DFT results

Formula & Symmetry & System & Method & Remark & Result \\
\hline
PtAl$_2$ & Fm$\bar{3}$m & Sn replacing Pt ($\mathrm{Sn_{Pt}}$), chemical-potential range limited by precipitation of the pure elements or by vacancies forming spontaneously, without other compounds as competing phases & r2SCAN & not checked against measurements & Sn impurity formation energy in the Pt-rich limit, referenced to bulk Sn 2.83 eV; Sn impurity formation energy in the Al-rich limit, referenced to bulk Sn -0.07 eV \\
W2C & P-31m & interstitial Nb & PBEsol on r2SCAN geometries & not checked against measurements; it pushes an atom of W off its site & heat of solution of Nb from bulk niobium 5.40 eV \\
Mo2C & Pbcn & Zn on Mo's site, rich limits set by the pure elements or spontaneous vacancies, ignoring other compounds & RPBE on r2SCAN geometries & not checked against measurements & Zn impurity formation energy in the Mo-rich limit, referenced to bulk Zn 1.65 eV; Zn impurity formation energy in the C-rich limit, referenced to bulk Zn 1.37 eV \\
NbN & P-6m2 & Pt on N's site & r2SCAN & not checked against measurements & E$_{sol}$(Pt) vs. bulk Pt and N$_2$ 9.24 eV \\
VN & P$\bar{6}$m2 & Fe replacing vanadium ($\mathrm{Fe_{V}}$), chemical-potential range limited by precipitation of the pure elements or by vacancies forming spontaneously, without other compounds as competing phases & PBEsol on r2SCAN geometries & not checked against measurements & Fe impurity formation energy in the V-rich limit, referenced to bulk Fe 2.78 eV; Fe impurity formation energy in the N-rich limit, referenced to bulk Fe 0.02 eV \\
MoP & P$\bar{6}$m2 & Li replacing Mo ($\mathrm{Li_{Mo}}$) & optB86b-vdW on r2SCAN geometries & not checked against measurements & solution energy of Li relative to bulk Li and bulk Mo 1.06 eV \\
TiSi & Pnma & I trapped at a vacancy of Si, I next to 7 Ti and 3 Si, including the vacancy's formation, I taken from HI with release of H2, removed Si referred to the pure element & RPBE on rescaled r2SCAN geometries & not checked against measurements & solution energy E$_{sol}$ excluding zero-point energy 4.60 eV; impurity solution energy after r2SCAN zero-point correction 4.62 eV \\
Mo3Al & Pm-3n & He trapped at a vacancy of Al, He next to 12 Mo, including the vacancy's formation, He taken from He gas, removed Al referred to the pure element & r2SCAN & not checked against measurements & solution energy E$_{sol}$ excluding zero-point energy 6.20 eV; zero-point-corrected energy of solution ΔE$_{sol}$ 6.26 eV \\